{"formula": "ZrSiO4", "sg": "I41/amd", "case": "Mo on Si's site", "xc": "DD-RSH-CAM", "d_min(Mo–O), q = -1 [angstrom]": 1.92, "off-center distance of the Mo dopant, charge state -1 [angstrom]": 0.00, "d_min(Mo–O), q = -2 [angstrom]": 1.91, "off-center distance of the Mo dopant, charge state -2 [angstrom]": 0.43, "d_min(Mo–O), q = -4 [angstrom]": 1.99, "off-center distance of the Mo dopant, charge state -4 [angstrom]": 0.68}